First-principles data

Task: estimate the r2SCAN+rVV10 result for anatase TiO2 with 4 Mg for Ti and 8 Sb for Ti in 12 formula units (lowest arrangement found, stress-free, space group Cm, the ideal anatase cell's axes a ≤ b) (remark: this method missed its lab check).
Answer: soft-mode frequency ω$_s$ in the a direction 278 cm^-1, soft phonon frequency for polarization along b 288 cm^-1, soft TO mode frequency for E ∥ c 425 cm^-1, fraction of the a-axis ionic permittivity due to the soft mode 0.19, fractional soft-mode contribution to ε$_{ion}$ along b 0.37 and Δε$_{soft}$/ε$_{ion}$ along c 0.27

Task: estimate the rev-vdW-DF2 result for an ordered monolayer of the phosphonic acid C12H27O3P (R-PO(OH)2 → RPO3H* + ½ H2, R = dodecyl) on bare (111)-oriented platinum surface (5 molecules/nm², 1 per cell) (remark: not checked against measurements; includes a rearrangement of the surface).
Answer: energy of reaction per attached molecule starting from the unfunctionalised substrate and the gas (negative if downhill) -1.70 eV and grafting energy per unit area from the vapour onto the ungrafted surface (negative = favourable) -8.5 eV/nm²

Task: estimate the r²SCAN result for Hf on La's site in hexagonal La2O3 (space group P-3m1) (charge +1, on the O site with 4 La at 2.37 to 2.45 Å, atom: O with 4 La at 2.30 to 2.57 Å and 3 O at 2.85 to 2.87 Å, part of the defect).
Answer: net Bader charge on O in the ground state -1.35 e

Task: estimate the rev-vdW-DF2 result for Co(CO)$_2$(NO) adsorbed on the Co/Si termination of CoSi$_2$(110).
Answer: net QTAIM charge on the adsorbate -1.70 e and work function shift on adsorption at 1 adsorbate per 1.21 nm² 0.52 eV

Task: estimate the BEEF-vdW on rev-vdW-DF2 geometries result for an ordered monolayer of the thiol C10H5F17S (R-SH → RS* + ½ H2, R = 1H,1H,2H,2H-perfluorodecyl) on adsorbate-free W$_2$N(001) (tetragonal, β-Mo$_2$N prototype) (2.73 molecules/nm², 1 per cell) (remark: not checked against measurements; the uncoated surface has a lower, rebuilt form).
Answer: energy of reaction per attached molecule starting from the unfunctionalised substrate and the gas (negative if downhill) -2.74 eV

Q: What does r2SCAN on HSE06 geometries give for the silicon-boron pair (Si$_\text{Al}$–B$_\text{Al}$) in aluminum nitride (AlN) (charge 0, spin 1/2, about C1 symmetry, nucleus: Al with 4 N at 1.88 to 1.93 Å, 2.48 Å from the atom with the most spin)?
A: The quadrupole coupling constant C$_Q$(²⁷Al) is -2.26 MHz and the local spin population from Voronoi analysis is 0.063 electrons.

Q: What does HSE06 on r2SCAN geometries give for a Zn atom (bonded to 4 O; 3.26 Å from the defect) at an O vacancy holding one H (charge +1; as H on metal; the missing O was bonded to 1 Ga and 2 Zn; nearest metals Ga at 1.8 Å, Zn at 1.9 Å, Zn at 2.4 Å, Zn at 3.3 Å and Zn at 3.4 Å) in a-GaZnO (Ga:Zn = 1:2) (remark: such values missed their lab check; a learned potential made the glass)?
A: The C_Q(⁶⁷Zn) is 16.5 MHz.

Q: What does PBEsol ΔSCF on r2SCAN+rVV10 geometries give for a Zn atom (in HOZn; bonded to O, and to 3 O of the surface) of the adsorbed product of the step O-ZnEt* + H2O → O-Zn(OH)* + C2H6 (earlier: ZnEt2 binds at O-H and loses Et as C2H6) on hydroxylated β-Ga2O3(010), with 5.8 terminal OH and 5.8 bridging OH per nm² (coverage 0.73 per nm²) (remark: not checked against measurements; the product may have lower forms)?
A: The ΔBE of Zn 2p3/2 vs. 2-fold C-coordinated Zn in gas-phase Zn(C2H5)2 is -1.30 eV.

Task: estimate the HSE06-D3(BJ)//r2SCAN+rVV10 result for the etch step (*Ge)SiH3 + H(g) → *Ge• + SiH4(g) (H• breaking the last Si-Ge back bond, from the Si side) on Ge(111), with one H on each top Ge atom (1.25 nm² cell) (remark: not checked against measurements).
Answer: reaction energy from the separated reactants to the separated products -0.97 eV, final-state energy before desorption, relative to the separated reactants -1.25 eV and E$_{des}$ of the gaseous product 0.28 eV

Q: What does RPBE on r2SCAN+rVV10 geometries give for a shorted capacitor of polar (Pca21) ZrO2 (001) between Mo(110) electrodes (8 cation planes thick, bcc Mo strained to fit the film, abrupt single-domain model, polarization counted from cubic fluorite, with 1/2 H added for each outermost cation at its top interface, polarized toward the top interface) (remark: not checked against measurements)?
A: The top-interface n-type SBH change from its stoichiometric value is -0.05 eV.

Q: What does r2SCAN on r2SCAN+rVV10 geometries give for an O atom (bonded to H and C; donating an H bond to O) of intact adsorbed acetylacetone (enol) on hydroxylated m-HfO$_2$(001) slab with 7.6 bridge-bonded OH per nm² of surface (adsorbed at an areal density of 0.95/nm²) (remark: at best metastable, as a reacted form is lower)?
A: The O Bader charge (ground state) is -1.27 e, the Bader charge of O with the core hole (hole charge included) is -0.75 e and the Bader electron gain ΔN of the adsorbate in response to core ionization (overestimates the transferred charge) is 0.15.

Q: What does PBE0-D3(BJ)//ωB97X-D3(BJ) give for the product complex (PC) for the ligand exchange WO(CH$_3$)Cl$_3$(g) + Al(CH$_3$)$_3$(g) → WO(CH$_3$)$_2$Cl$_2$(g) + Al(CH$_3$)$_2$Cl(g) (in the singlet electronic state) (remark: not checked against measurements)?
A: The relative enthalpy ΔH at 298 K (isolated reactants taken as zero) is -143.5 kJ mol⁻¹.

Task: estimate the r²SCAN result for nitrogen substituting for oxygen together with added hydrogen near the amorphous Al$_2$O$_3$/amorphous InGaZnO$_4$ interface (0.6 Å deep in a-InGaZnO$_4$, measured from interface 2) (remark: one site in one model; a metastable level in HSE06; the glass itself may hold the carrier; the passivant doesn't stay bonded at the defect; the same calculation in HSE06 missed its lab check).
Answer: thermodynamic transition level ε(+2/+1) relative to the valence band maximum of amorphous InGaZnO$_4$ 0.81 eV and thermodynamic transition level ε(+1/0) relative to the valence band maximum of amorphous InGaZnO$_4$ 0.13 eV

Q: What does detailed balance with unit sticking on rev-vdW-DF2 give for adsorbed AlH$_2$(CH$_3$) on Al-terminated Ni$_2$Al$_3$(10$\bar{1}$1) (remark: this method missed its lab check on binding energies)?
A: The log10 k$_{des}$(200 °C) in s⁻¹ is -6.7, the log10 k$_{des}$(300 °C) in s⁻¹ is -2.6 and the log10 k$_{des}$(400 °C) in s⁻¹ is 0.2.

Task: estimate the r²SCAN result for an O atom (bonded to 4 Zn; to 3 Zn without the defect; 3.35 Å from the defect) at an O vacancy holding one H (charge -1; as H on metal; the missing O was bonded to 1 In and 3 Zn; nearest metals Zn at 1.7 Å, Zn at 1.9 Å, In at 2.1 Å, Zn at 2.6 Å and Zn at 2.9 Å) in a-InZnO (In:Zn = 1:5) (remark: not checked against measurements; a learned potential made the glass; it may ionize in a larger cell; metals trap two of the electrons, and in HSE06 such forms are almost never as stable as charge +1; without the cell's charged background, about 0.2 eV higher per unit of positive charge; with the core hole its sign may differ).
Answer: initial-state ΔBE(O 1s) vs. the O mean in the defect-free film -0.18 eV and initial-state chemical shift of the O 1s XPS binding energy from the same atom's defect-free value 0.50 eV

Q: What does GGA-PBEsol give for randomly distributed Y vacancies in orthorhombic YAl (space group Cmcm) (6.2 defects per 100 lattice sites, i.e. 12% of the Y sublattice) (remark: even the perfect host changes shape in PBEsol, so it may not keep this structure; the lattice partly rebuilt itself on relaxing; a cell changed shape, which a film might not allow)?
A: The closest Y···Y contact is 2.87 Å, the minimum interatomic distance r$_{min}$ for Y-Al pairs is 2.85 Å and the closest Al···Al contact is 2.55 Å.